Simulation summary

With GGA-PBEsol, we obtain for monoclinic Ag4SiCO6 in Pm, no. 6 a bulk elastic modulus of 79 GPa.
Calculations on a S-on-O substitution (next to 1 P) in serrabrancaite (H2MnPO5) (1 in 20) with OFR2 (remark: not the ground state; doubtful: it includes the strain energy of another functional's geometry) yield a ΔE_sub of 3.1 eV.
Calculations on the (100) surface of ThCrS3 in Pnma (7.1 Å film) with GGA-PBEsol (remark: not the ground state; doubtful: the cells may differ in a second way, such as a distortion that only some of them made, so their differences needn't come from the stated change) yield a surface energy σ of 0.8 J m-2.
Calculations on monoclinic Al3GaP2Sb2 in Pm, no. 6 with r²SCAN yield a ρ of 3.853 g/cm3, a mean nearest-neighbour distance of 2.444 Å, an a of 6.726 Å, a unit-cell parameter b of 4.097 Å, a length of lattice vector c of 7.133 Å and a ∠(a, c) of the conventional cell of 90.09 deg.
Calculations on orthorhombic HfTiSiGeO8 in Imm2, no. 44 with SevenNet-0 (machine-learned potential) yield a mean atomic volume of 10 Å3/atom.
With r²SCAN, we obtain for Ti8AlSb2 in C2/m (remark: doubtful: it includes the strain energy of another functional's geometry) a formation energy of -0.3 eV atom⁻¹.
Calculations on a neutral vacant Ru site in cubic Ta-Nb-Ru compound Ta2NbRu in Fm-3m, no. 225 (32-atom cell, from the pure elements) with SevenNet-l3i5 (machine-learned potential) yield an E_form of 3.8 eV.
Calculations on P substituting for Se (site 1 of 3) in Zn7S4Se3 in R3m (1 in 9) with optB88-vdW yield a calculated widest gap in the density of states around E_F of 1.285 eV and a calculated highest occupied to lowest unoccupied eigenvalue gap of 0.000 eV.
With GGA-PBEsol, we obtain for the (110) surface of Ca2Pd2In3 in C2/m (8.0 Å film) a surface energy σ of 1.1 J m-2.
Calculations on tetragonal calcium zirconium iridium silicide CaZrIr4Si4 in P4/mmm, no. 123 with vdW-DF-cx yield a density of states N(E) averaged over approximately E_F ± 0.4 eV of 0.310 states/eV per atom.
Calculations on a Br-on-S substitution (site 2 of 3) in enargite Cu3AsS4 (1 in 16) with GGA-PBEsol yield a ΔE_sub of 0.1 eV.
With r²SCAN, we obtain for a Sc-on-Mg substitution (site 2 of 2) in rhombohedral magnesium bismuth oxide MgBiO3 in R3, no. 146 (1 in 8) an a of 5.565 Å, a length of lattice vector c of 14.33 Å, an avg. dopant–NN distance (6 neighbors) of 2.117 Å and a ΔV/V (per-atom volumes) of 1.626 %.
Calculations on a neutral vacant Al site (13-fold site) in tetragonal Co-Al compound CoAl4 in I4/mmm, no. 139 (25-atom cell) with r²SCAN yield an average nearest-neighbor outward relaxation at the defect site of -0.034 Å and a largest displacement of a host atom of 0.068 Å.
With HSE, we obtain for an orthorhombic zirconium zinc oxide Zr3ZnO(110) slab in Cmcm, no. 63 (9.7 Å film) a work function of 3.4 eV.
With PBEsol+DMFT, we obtain for a monoclinic zirconium titanium niobium nitride ZrTiNbN3(010) slab in C2/c, no. 15 (4.7 Å film) a largest long-lived d-shell local moment in the paramagnetic state of 0.099 μ_B, a largest instantaneous d-shell magnetic moment of 1.560 μ_B and a quasi-particle mass in units of the bare band mass of 1.086.
Calculations on a neutral Nb interstitial in Nb4GaC2P in P-6m2 (32-atom cell) with HSE yield a density of states N(E) averaged over approximately E_F ± 0.4 eV of 0.274 states/eV per atom.
Calculations on cubic V-Rh-Pt compound V6RhPt in Pm-3, no. 200 with MS1 yield a density of states N(E) averaged over approximately E_F ± 0.4 eV of 1.001 states/eV per atom.
With GGA-PBEsol, we obtain for a (110) slab of CsH2N (about 10 Å thick (on the ordered crystal's own axes), with Li for the outermost H) a conduction band minimum below the vacuum level of 1.4 eV.
With r2SCAN+D3(BJ)-ATM, we obtain for rhombohedral In5GaNP4As in R3, no. 146 a hole conductivity effective mass (directional harmonic mean) of 0.160 m₀ and a mixing energy relative to In6NP4As and Ga6NP4As in the R3 structure of -16.69 meV per atom.
With optPBE-vdW, we obtain for the neutral As self-interstitial in tetragonal lanthanum iridium indium arsenide La2Ir4InAs3 in P-4m2, no. 115 (30-atom cell) a density of states N(E) averaged over approximately E_F ± 0.4 eV of 0.565 states/eV per atom.
With r2SCAN+D4, we obtain for a neutral Xe interstitial in Cd2Zn2S3Se in P3m1 (32-atom cell, from the pure elements) (remark: doubtful: it includes the strain energy of another functional's geometry) an E_form of 5.3 eV.
With r²SCAN, we obtain for rhombohedral Sc-Ti-Zn compound ScTi5Zn7 in R3m, no. 160 (remark: doubtful) a density of states N(E) averaged over approximately E_F ± 0.4 eV of 0.708 states/eV per atom, an electron spin polarization in an energy window around E_F of 0.23 %, a maximum local spin moment of 1.279 μ_B and a mixing energy relative to Sc6Zn7 and Ti6Zn7 in the R-3m structure of 14.23 meV per atom.
Calculations on Ni substituting for Pd (10-fold site) in a sheet of Pd5SnSe2 (1 in 20) with r2SCAN+rVV10 yield a ΔE_sub of 0.2 eV.
Calculations on trigonal calcium copper antimonide CaCu6Sb4 in P3, no. 143 with MVS yield a density of states N(E) averaged over approximately E_F ± 0.4 eV of 0.355 states/eV per atom.